Within r2SCAN ΔSCF on HSE06 geometries, an O atom (bonded to 1 H at 0.96 Å and 1 Si at 1.61 Å with an angle of 117°; bonded to the added H; 1.8 Å into the amorphous SiO2 from the interface) at interstitial H (charge +1; 2.3 Å into the amorphous SiO2 from the interface) in a stack of a-Al$_2$O$_3$/a-SiO$_2$ stack (remark: atoms' shifts narrowly missed their lab check; one small model of the interface; includes a wider rearrangement of the stack; includes this model's interface dipole) is found to have a core-level O 1s binding-energy shift (relative to the mean line inside the amorphous Al2O3 without the defect) of 0.94 eV. Within LAK ΔSCF on r2SCAN geometries, an O atom (neighbours Ga at 1.87 Å (which has 4 O), Ga at 1.90 Å (3 O), Zn at 2.05 Å (4 O); 2.06 Å from the defect) at an O vacancy (charge 0; the missing O was bonded to 2 Ga and 1 Zn; nearest metals Ga at 1.4 Å, Zn at 1.9 Å, Ga at 2.0 Å, Ga at 3.3 Å and Ga at 3.4 Å) in non-crystalline Ga-Zn oxide of metal composition Ga:Zn = 1:1 (remark: not checked against measurements; a learned potential made the glass) is found to have a core-level O 1s binding-energy shift (relative to its element's mean in the defect-free film) of -0.48 eV. An O atom (neighbours Ga at 1.85 Å (which has 4 O), Ga at 1.91 Å (3 O), Zn at 1.94 Å (4 O); 3.21 Å from the defect) at an O vacancy (charge 0; the missing O was bonded to 3 Ga; nearest metals Ga at 1.4 Å, Ga at 1.7 Å, Ga at 2.4 Å, Zn at 3.4 Å and Zn at 3.7 Å) in non-crystalline Ga-Zn oxide of metal composition Ga:Zn = 1:2 was studied in LAK ΔSCF on r2SCAN geometries (remark: not checked against measurements; a learned potential made the glass; includes a lasting rearrangement of the glass), where its core-level O 1s binding-energy shift (relative to its element's mean in the defect-free film) equals 0.04 eV. $\mathrm{Ga_{Ti}}$–$\mathrm{Mg_{Ti}}$ in rutile titania (P4$_2$/mnm, #136) (charge -3, atom: O with 1 Ti at 1.79 Å, 1 Ga at 1.93 Å and 1 Mg at 2.02 Å, 1.9 Å from the defect) was studied in PBEsol ΔSCF on r2SCAN geometries (remark: such values missed their lab check), where its core-level O 1s binding-energy shift (relative to the perfect crystal) equals -0.15 eV. Within r2SCAN ΔSCF on HSE06 geometries, an O atom (bonded to 1 H at 0.97 Å, 1 Ga at 1.95 Å, 1 Hf at 2.25 Å and 1 In at 2.29 Å; bonded to the added H; 2.0 Å into the amorphous InGa3Zn2O8 from the interface) at a Ga vacancy with added 3 H (charge 0; 2.5 Å into the amorphous InGa3Zn2O8 from the interface) in a stack of a-HfO$_2$/a-InGa$_3$Zn$_2$O$_8$ stack (remark: atoms' shifts narrowly missed their lab check; one small model of the interface) is found to have a core-level O 1s binding-energy shift (relative to the mean line inside the amorphous InGa3Zn2O8 without the defect) of 1.13 eV. An O atom (bonded to C, and to Zr of the surface; O-C 1.16 Å, O-surface Zr 2.49 Å; one of 2 alike) of intact adsorbed dicobalt hexacarbonyl tert-butylacetylene on clean monoclinic ZrO$_2$(-111) slab (coverage 0.75 per nm²) was studied in r2SCAN ΔSCF on r2SCAN+rVV10 geometries (remark: not checked against measurements; at best metastable, as a reacted form is lower; less sure, as electrons probably drifted into a level that the hole pulls down), where its core-level O 1s binding-energy shift (relative to O bonded to C in gaseous CCTBA) equals -1.22 eV and its final-state (screening) part of the O 1s shift (relative to O bonded to C in gaseous CCTBA) equals -1.19 eV. Within HSE06 ΔSCF on r2SCAN geometries, an O atom (of a hydroxyl; neighbours Zn at 2.06 Å (which has 4 O), Zn at 2.18 Å (4 O), In at 2.35 Å (6 O); H at 0.969 Å; 0.97 Å from the defect) at an O vacancy holding two H (charge +2; as one H on metal and a hydroxyl; the missing O was bonded to 3 In and 1 Zn; nearest metals In at 2.1 Å, In at 2.3 Å, Zn at 2.3 Å, In at 2.6 Å and Ga at 3.3 Å) in amorphous mixed oxide of indium, gallium and zinc in the atomic proportions 4:1:1 (remark: a learned potential made the glass; without the cell's charged background, about 0.2 eV higher per unit of positive charge) is found to have a core-level O 1s binding-energy shift (relative to its element's mean in the defect-free film) of 1.99 eV. Within HSE06 ΔSCF on r2SCAN+rVV10 geometries, an O atom (bonded to C and Ti; one of 4 alike) of intact adsorbed Ti(OMe)4 on Si(100)-(2×1), with one OH and one H on each dimer, and every OH on the same side of the row (coverage 0.85 per nm²) (remark: not checked against measurements; the surface is metastable, as it has a lower form; at best metastable, as a reacted form is lower) is found to have a core-level O 1s binding-energy shift (relative to O bonded to C and Ti in gaseous Ti(OMe)4) of -1.23 eV. Within HSE06 ΔSCF on r2SCAN geometries, an O atom (neighbours Zn at 2.10 Å (which has 4 O), In at 2.19 Å (5 O), Zn at 2.21 Å (5 O), In at 2.30 Å (6 O); 2.35 Å from the defect) at an O vacancy (charge +2; the missing O was bonded to 2 In and 2 Zn; nearest metals Zn at 2.1 Å, In at 2.3 Å, Zn at 2.5 Å, In at 3.0 Å and In at 3.6 Å) in non-crystalline In-Zn oxide of metal composition In:Zn = 1:1 (remark: not checked against measurements; a learned potential made the glass; includes a lasting rearrangement of the glass; without the cell's charged background, about 0.2 eV higher per unit of positive charge) is found to have a core-level O 1s binding-energy shift (relative to its element's mean in the defect-free film) of 0.22 eV. Within PBEsol ΔSCF on r2SCAN+rVV10 geometries, an O atom (bonded to H and C; accepting an H bond from O, donating an H bond to O) of intact adsorbed hexafluoroacetylacetone (enol) on hydroxylated m-HfO$_2$(-111) with 2.3 terminal OH, 2.3 bridging OH and 2.3 H$_2$O per nm² (coverage 0.76 per nm²) (remark: not checked against measurements; at best metastable, as a reacted form is lower; a bond of the surface opens) is found to have a core-level O 1s binding-energy shift (relative to O bonded to H and C in gaseous Hhfac) of -2.82 eV. An O atom (in C4H13N2OSn; bonded to H and Sn, and to Ga of the surface) of the adsorbed product of the step O-Sn(NMe2)3* + H2O → O-Sn(NMe2)2(OH)* + HNMe2 (earlier: Sn(NMe2)4 binds at O-H and loses NMe2 as HNMe2) on hydroxyl-covered β-Ga$_2$O$_3$(010) slab with 5.8 terminal and 5.8 bridging OH per nm² of surface (coverage 0.73 per nm²) was studied in r2SCAN ΔSCF on r2SCAN+rVV10 geometries (remark: not checked against measurements; the product may have lower forms), where its core-level O 1s binding-energy shift (relative to O bonded to 2 H in gaseous H2O) equals -3.16 eV, its initial-state part of the O 1s shift (relative to O bonded to 2 H in gaseous H2O) equals 0.17 eV and its final-state (screening) part of the O 1s shift (relative to O bonded to 2 H in gaseous H2O) equals -3.33 eV. An O atom (bonded to 1 H at 0.96 Å and 3 Hf at 2.21 to 2.62 Å; bonded to the added H; 1.7 Å into the amorphous HfO2 from the interface) at an O vacancy with added H (charge +3; 0.9 Å into the amorphous HfO2 from the interface) in a stack of a-HfO$_2$/a-SiO$_2$ stack was studied in HSE06 ΔSCF (remark: atoms' shifts narrowly missed their lab check; one small model of the interface; includes a wider rearrangement of the stack; atoms move off their sites; the passivant doesn't stay bonded at the defect), where its core-level O 1s binding-energy shift (relative to the mean line inside the amorphous HfO2 without the defect) equals 2.10 eV. Within PBEsol ΔSCF on r2SCAN geometries, $\mathrm{Ga_{Si}}$–$\mathrm{O_{C}}$ in 4H-silicon carbide (4H polytype, charge -1, on the C site with 4 Si at 1.89 Å and the Si site with 4 C at 1.89 to 1.90 Å, atom: O with 2 Si at 1.67 to 1.68 Å and 1 Ga at 2.25 Å, part of the defect) (remark: such values missed their lab check) is found to have a core-level O 1s binding-energy shift (relative to O on C's site at charge +2) of -3.00 eV.